## the reaction MoCl2* → MoCl* + Cl* on Mo(110) precovered with 7.1 Cl per nm², 1.12 nm² cell
r²SCAN+rVV10//rev-vdW-DF2 results
remark: the same calculation in rev-vdW-DF2 missed its lab check on clean surfaces' barriers; the layer rearranges into a higher form than its reference, and a lower one may exist; the saddle has no imaginary mode on a rigid slab
activation barrier from the adsorbed reactant: 0.53 eV
reverse activation barrier from the separately adsorbed products: 0.70 eV

## decomposition of surface-bound Al(CH3)Cl2 to surface-bound AlCl2 and CH3 on aluminum-terminated Al3Ti(110)
r²SCAN+rVV10//rev-vdW-DF2 results
remark: the same calculation in rev-vdW-DF2 missed its lab check; the top lies below the separated reactants or products
activation barrier from the adsorbed reactant: 0.34 eV
energy of the transition state relative to the gas-phase reactant: -1.53 eV

## reaction MoCp2(NH)* → MoCp(NH)* + (Cp)* on Mo/N-terminated β-Mo2N(001)
rev-vdW-DF2 results
remark: this method missed its lab check; the program warned about an electronic state; the barrier may be far too high, as the path may not begin at the reactant's lowest pose
activation barrier from the adsorbed reactant: 0.66 eV

## CCHC* decomposition to CHC* and C* over Si/Ti-terminated TiSi2(131) (C54 phase, a < b < c)
RPBE//rev-vdW-DF2 results
remark: the barrier may be too low, as DFT didn't follow the whole path
activation barrier from the adsorbed reactant: 1.59 eV

## the reaction Al(CH3CH(CH2)CH3)2(Cp)* → Al(CH3CH(CH2)CH3)2* + (Cp)* on Al/Sc-terminated Al3Sc(111)
rev-vdW-DF2 results
remark: this method missed its lab check
activation barrier from the adsorbed reactant: 0.04 eV
energy of the transition state relative to the gas-phase reactant: -1.54 eV

## the reaction Ir(EtCp)(cod)* → Ir(EtCp)* + cod* on Ir(211), cod: 1,5-cyclooctadiene
rev-vdW-DF2 results
remark: this method missed its lab check; the barrier may be far too high, as the path may not begin at the reactant's lowest pose; the saddle is mainly another motion than the bond's breaking
activation barrier from the adsorbed reactant: 3.78 eV
energy of the transition state relative to the gas-phase reactant: -0.57 eV

## splitting of adsorbed CHC into adsorbed C2 and one hydrogen adatom on the nitrogen-terminated (10-11) plane of epsilon-phase TaN
optB88-vdW//rev-vdW-DF2 results
remark: the same calculation in rev-vdW-DF2 missed its lab check
activation barrier from the adsorbed reactant: 0.91 eV

## NH3* → NH2* + H* on Ru(0001) precovered with 5.9 NH/nm², 1.02 nm² surface supercell
RPBE//rev-vdW-DF2 results
activation barrier from the adsorbed reactant: 1.23 eV
energy of the transition state less that on the clean surface, both relative to the gas: 0.24 eV

## loss of one H atom from adsorbed CH3CH2C to the Rh(111) surface, leaving CH3CHC* and H*
r²SCAN+rVV10//rev-vdW-DF2 results
remark: the same calculation in rev-vdW-DF2 missed its lab check; the slab's lower magnetic state isn't used
activation barrier from the adsorbed reactant: 0.71 eV

## NiSi(010) surface step CH2C(CH)N(ad) → CH2CCH(ad) + N(ad) (Ni/Si-terminated, cell edges b < a < c)
r²SCAN+rVV10//rev-vdW-DF2 results
remark: the same calculation in rev-vdW-DF2 missed its lab check
activation barrier from the adsorbed reactant: 1.48 eV

## *CH3CCH2 → *CH2CCH2 + *H on RuAl(100) (Al-terminated)
RPBE//rev-vdW-DF2 results
activation barrier from the adsorbed reactant: 1.39 eV

## loss of one H atom from adsorbed CCHCHCHC to the Cu(111) surface, leaving CCHCHCC* and H*
rev-vdW-DF2 results
remark: this method missed its lab check; a much lower path may exist
activation barrier from the adsorbed reactant: 1.77 eV

## surface reaction SiHN(C(CH3)(NCH3))(CH3)(ads) → SiN(C(CH3)(NCH3))(CH3)(ads) + H(ads) on CoSi(100) (Co/Si termination)
RPBE//rev-vdW-DF2 results
remark: the top lies below the separated reactants or products
activation barrier from the adsorbed reactant: 0.06 eV

## formation of cyclo[C(CH2CH3)(SiCl2)CHCHCHCH]* and Cl* from cyclo[C(CH2CH3)(SiCl3)CHCHCHCH]* on the Si termination of IrSi(011) (lattice constants b < a < c)
optB88-vdW//rev-vdW-DF2 results
remark: the same calculation in rev-vdW-DF2 missed its lab check
activation barrier from the adsorbed reactant: 2.20 eV
energy of the transition state relative to the gas-phase reactant: 0.39 eV

## surface reaction CH2CH* → CH2C* + H* on the Al-terminated γ-TiAl(110) surface
optB88-vdW//rev-vdW-DF2 results
remark: the same calculation in rev-vdW-DF2 missed its lab check
activation barrier from the adsorbed reactant: 0.33 eV

## dissociation of adsorbed Al(CH3)3Cl into adsorbed Al(CH3)3 and Cl on the Al/Ir-terminated IrAl(110) surface
RPBE//rev-vdW-DF2 results
remark: further bonds break past the saddle
activation barrier from the adsorbed reactant: 0.18 eV

## reaction Si3H8* → SiH3SiH2SiH2* + H* on Si-terminated ZrSi2(021) (axes c < a < b)
rev-vdW-DF2 results
remark: this method missed its lab check; a pose with a barely broken bond is lower
activation barrier from the adsorbed reactant: 0.17 eV

## *Al(CH3O)I → *Al(CH3O) + *I on Al3Ta(110) (Al-terminated)
rev-vdW-DF2 results
remark: this method missed its lab check; the surface itself rearranges
activation barrier from the adsorbed reactant: 0.77 eV

## the reaction MoCl* → Mo* + Cl* on Si-terminated Mo3Si(110)
r²SCAN+rVV10//rev-vdW-DF2 results
remark: the same calculation in rev-vdW-DF2 missed its lab check
activation barrier from the adsorbed reactant: 1.10 eV

## dissociation of adsorbed Mo(CO)5 into adsorbed Mo(CO)4 and CO on Si-terminated hexagonal MoSi2(10-11)
optB88-vdW//rev-vdW-DF2 results
remark: the same calculation in rev-vdW-DF2 missed its lab check; the surface itself rearranges
activation barrier from the adsorbed reactant: 0.33 eV

## decomposition of surface-bound SiF3CH3 to surface-bound CH3 and SiF3 on silicon-terminated CoSi2(111)
r²SCAN+rVV10//rev-vdW-DF2 results
remark: the same calculation in rev-vdW-DF2 missed its lab check
activation barrier from the adsorbed reactant: 2.01 eV
energy of the transition state relative to the gas-phase reactant: 1.71 eV

## decomposition of surface-bound SiF3CH3 to surface-bound CH3 and SiF3 on silicon-terminated NbSi2(10-12)
r²SCAN+rVV10//rev-vdW-DF2 results
remark: the same calculation in rev-vdW-DF2 missed its lab check; the surface itself rearranges; a much lower path may exist; DFT didn't follow the whole path
activation barrier from the adsorbed reactant: 1.10 eV
energy of the transition state relative to the gas-phase reactant: 0.77 eV

## SiF2CH3 dissociation into CH3 and SiF2 on the Si-terminated (011) surface of PtSi (lattice axes b < a < c)
optB88-vdW//rev-vdW-DF2 results
remark: the same calculation in rev-vdW-DF2 missed its lab check
activation barrier from the adsorbed reactant: 1.36 eV

## BN_ads → B_ads + N_ads on NiAl(110), Al/Ni-terminated
rev-vdW-DF2 results
remark: this method missed its lab check
activation barrier from the adsorbed reactant: 1.79 eV

## reaction CpH* → (Cp)* + H* on Al-terminated θ-CuAl2(001)
RPBE//rev-vdW-DF2 results
activation barrier from the adsorbed reactant: 1.04 eV
energy of the transition state relative to the gas-phase reactant: 0.43 eV

## breakdown of CHCHCHCHCH already adsorbed on Al/Rh-terminated RhAl(110) into CHCHCH* and C2H2*
r²SCAN+rVV10//rev-vdW-DF2 results
remark: the same calculation in rev-vdW-DF2 missed its lab check
activation barrier from the adsorbed reactant: 0.95 eV

## the reaction SiHCl2* → SiHCl* + Cl* on Si-terminated Mo5Si3(110)
r²SCAN+rVV10//rev-vdW-DF2 results
remark: the same calculation in rev-vdW-DF2 missed its lab check
activation barrier from the adsorbed reactant: 0.96 eV

## the reaction AlH(acac)* → AlH* + acac* on Co(0001), acac: acetylacetonate
rev-vdW-DF2 results
remark: this method missed its lab check
activation barrier from the adsorbed reactant: 1.50 eV

## breakdown of W(CH2)(CH3) already adsorbed on tungsten (110) into W(CH3)* and CH2*
optB88-vdW//rev-vdW-DF2 results
remark: the same calculation in rev-vdW-DF2 missed its lab check
activation barrier from the adsorbed reactant: 0.51 eV

## nitrogen loss from adsorbed HCN (HCN* → CH* + N*) on the Hf/N-terminated HfN(100) slab
r²SCAN+rVV10//rev-vdW-DF2 results
remark: the same calculation in rev-vdW-DF2 missed its lab check; the program warned about an electronic state; a much lower path may exist
activation barrier from the adsorbed reactant: 2.50 eV
energy of the transition state relative to the gas-phase reactant: 0.28 eV

## WOI* → WI* + O* on the Si-terminated tetragonal WSi2(112) surface
r²SCAN+rVV10//rev-vdW-DF2 results
remark: the same calculation in rev-vdW-DF2 missed its lab check; the saddle has no imaginary mode on a rigid slab; the barrier may be too low, as DFT didn't follow the whole path
activation barrier from the adsorbed reactant: 1.28 eV

## reaction Ru(C6H6)* → Ru* + C6H6* on Ru/Si-terminated CsCl-type RuSi(110)
optB88-vdW//rev-vdW-DF2 results
remark: the same calculation in rev-vdW-DF2 missed its lab check; only an estimate, as no saddle converged
activation barrier from the adsorbed reactant: 1.67 eV